Formula; System; Theory; Remark; Result
bare Ta(110) slab; "Si atom (in SiH3; bonded to 3 H, and to 3 Ta of the surface; one of 2 alike) of the adsorbed product of the step Si2H6 → SiH3* + SiH3*, at a coverage of 0.81/nm²"; RPBE ΔSCF on r2SCAN+rVV10 geometries; "its lab check passed, but had no case like this; the product may have lower forms"; core-level Si 2p3/2 binding energy (from the Fermi level, calibrated to one measured line) 99.50 eV
pristine monoclinic HfO2(001); Si atom (bonded to H and 3 C, and to Hf of the surface) of intact adsorbed SiHMe3, at a coverage of 0.95/nm²; PBEsol ΔSCF on r2SCAN+rVV10 geometries; "its lab check passed, but had no case like this; the surface is metastable, as it has a lower form; at best metastable, as a reacted form is lower"; core-level Si 2p3/2 binding energy (from the vacuum level of the adsorbate-free surface, calibrated to one measured line) 106.31 eV
bare β-Si3N4(0001); "surface Si atom (bonded to 3 N, and to F of the adsorbate; 0.2 Å below the adsorbate-free surface's top heavy atom) beside reacted BF3 (split into BF2 (on N and Si) and F (on Si)), coverage 0.67 per nm²"; HSE06 ΔSCF on r2SCAN+rVV10 geometries; "its lab check passed, but had no case like this; the surface is metastable, as it has a lower form; other products may be lower"; "core-level Si 2p3/2 binding energy (from the vacuum level of the adsorbate-free surface, calibrated to one measured line) 108.31 eV; core-level Si 2p3/2 binding-energy shift (relative to the substrate's own line) 1.50 eV"
Si0.5Ge0.5(100)-(2×1), with one H on each dimer atom; "surface Si atom (bonded to 2 Si and Ge, and to In of the adsorbate; level with the adsorbate-free surface's top heavy atom) beside the adsorbed product of the step Si-H* + InMe3 → Si-InMe2* + CH4, coverage 0.82 per nm²"; r2SCAN ΔSCF on r2SCAN+rVV10 geometries; "its lab check passed, but had no case like this; one random arrangement of the alloy; the product may have lower forms"; "core-level Si 2p3/2 binding energy (from the vacuum level of the adsorbate-free surface, calibrated to one measured line) 103.73 eV; core-level Si 2p3/2 binding-energy shift (relative to the substrate's own line) -0.22 eV; initial-state part of the Si 2p3/2 shift (relative to the substrate's own line) -0.27 eV; final-state (screening) part of the Si 2p3/2 shift (relative to the substrate's own line) 0.05 eV"
F/Si(100)-(2×1) (1 ML, one F per dimer atom); "surface Si atom (bonded to F and 2 Si, and to O of the adsorbate; 1.4 Å below the adsorbate-free surface's top heavy atom) beside reacted CO2 (inserted into a surface Si-Si bond), at a coverage of 0.85/nm²"; r2SCAN ΔSCF on r2SCAN+rVV10 geometries; other products may be lower; "core-level Si 2p3/2 binding energy (from the vacuum level of the adsorbate-free surface, calibrated to one measured line) 107.59 eV; core-level Si 2p3/2 binding-energy shift (relative to the substrate's own line) 2.05 eV; initial-state part of the Si 2p3/2 shift (relative to the substrate's own line) 1.21 eV; final-state (screening) part of the Si 2p3/2 shift (relative to the substrate's own line) 0.84 eV"
bare β-Ga2O3(010); "Si atom (in C4H12NSi; bonded to N and 2 C, and to O of the surface) of reacted SiMe2(NMe2)2 (split into C4H12NSi (on Ga and O) and C2H6N (on Ga)), coverage 0.73 per nm²"; PBEsol ΔSCF on r2SCAN+rVV10 geometries; "its lab check passed, but had no case like this; the surface is metastable, as it has a lower form; other products may be lower"; core-level Si 2p3/2 binding energy (from the vacuum level of the adsorbate-free surface, calibrated to one measured line) 107.56 eV
NH-terminated TiN(111) (1 ML of NH on the sites of the next N layer); "Si atom (in C4H12NSi; bonded to 2 H and N, and to N of the surface) of the adsorbed product of the step N-H* + SiH2(NEt2)2 → N-SiH2(NEt2)* + HNEt2, at a coverage of 1.08/nm²"; PBEsol ΔSCF on r2SCAN+rVV10 geometries; "its lab check passed, but had no case like this; an idealized termination; the product may have lower forms; the hole is probably overscreened in this small cell"; core-level Si 2p3/2 binding energy (from the Fermi level, calibrated to one measured line) 101.09 eV
α-cristobalite SiO2(101) with 4.9 Q³ silanols/nm²; "Si atom (in C4H12NOSi; bonded to H, O and N, and to O of the surface) of the adsorbed product of the step O-SiH2(NHtBu)* + OH → O-SiH(NHtBu)(OH)* + H (earlier: SiH2(NHtBu)2 binds at O-H and loses NHtBu as tBuNH2), at a coverage of 0.61/nm²"; r2SCAN ΔSCF on r2SCAN+rVV10 geometries; "its lab check passed, but had no case like this; the product may have lower forms"; "core-level Si 2p3/2 binding energy (from the vacuum level of the adsorbate-free surface, calibrated to one measured line) 107.69 eV; core-level Si 2p3/2 binding-energy shift (relative to the substrate's own line) -0.96 eV; initial-state part of the Si 2p3/2 shift (relative to the substrate's own line) -0.89 eV; final-state (screening) part of the Si 2p3/2 shift (relative to the substrate's own line) -0.07 eV"
hydroxylated wurtzite ZnO(10-10) with 3.0 terminal OH, 3.0 bridging OH and 3.0 H2O per nm²; "Si atom (in Cl3Si; bonded to 3 Cl, and to O of the surface) of the adsorbed product of the step O-H* + SiCl4 → O-SiCl3* + HCl, at a coverage of 0.75/nm²"; r2SCAN ΔSCF on r2SCAN+rVV10 geometries; "its lab check passed, but had no case like this; the product may have lower forms"; core-level Si 2p3/2 binding energy (from the vacuum level of the adsorbate-free surface, calibrated to one measured line) 107.85 eV
bare Cu(111) slab; Si atom (bonded to 3 H and N, and to 2 Cu of the surface) of intact adsorbed (di-sec-butylamino)silane, at a coverage of 1.14/nm²; RPBE ΔSCF on r2SCAN+rVV10 geometries; its lab check passed, but had no case like this; core-level Si 2p3/2 binding energy (from the Fermi level, calibrated to one measured line) 100.50 eV
TiSi2(001) (Strukturbericht C54, clean surface); "surface Si atom (bonded to 2 Si and 4 Ti, and to C of the adsorbate; 0.1 Å below the adsorbate-free surface's top heavy atom) beside intact adsorbed CF, at a coverage of 0.64/nm²"; RPBE ΔSCF on r2SCAN+rVV10 geometries; "its lab check passed, but had no case like this; the thin slab distorts; the surface is metastable, as it has a lower form; at best metastable, as a reacted form is lower"; "core-level Si 2p3/2 binding energy (from the Fermi level, calibrated to one measured line) 99.40 eV; core-level Si 2p3/2 binding-energy shift (relative to the substrate's own line) 0.32 eV"
AlN(0001), with three F for every four top Al atoms; Si atom (bonded to 4 H) of intact adsorbed SiH4, coverage 1.00 per nm²; HSE06 ΔSCF on r2SCAN+rVV10 geometries; "its lab check passed, but had no case like this; the slab has an unscreened polarization field; the slab's own field lowers the top's lines by roughly 0.55 eV against the substrate's; a bond of the surface opens"; core-level Si 2p3/2 binding energy (from the vacuum level of the adsorbate-free surface, calibrated to one measured line) 107.14 eV
bare NiSi(010), in the setting Pnma, whose b is the shortest axis; "surface Si atom (bonded to 4 Ni and Si, and to Ga of the adsorbate; 0.2 Å above the adsorbate-free surface's top heavy atom) beside intact adsorbed GaCl3, coverage 0.89 per nm²"; r2SCAN ΔSCF on r2SCAN+rVV10 geometries; "its lab check passed, but had no case like this; the thin slab distorts; the surface is metastable, as it has a lower form; partly dissociated, with a bond stretched by over 18%; at best metastable, as a reacted form is lower"; "core-level Si 2p3/2 binding energy (from the Fermi level, calibrated to one measured line) 99.16 eV; core-level Si 2p3/2 binding-energy shift (relative to the substrate's own line) -0.40 eV; initial-state part of the Si 2p3/2 shift (relative to the substrate's own line) -0.40 eV; final-state (screening) part of the Si 2p3/2 shift (relative to the substrate's own line) 0.00 eV"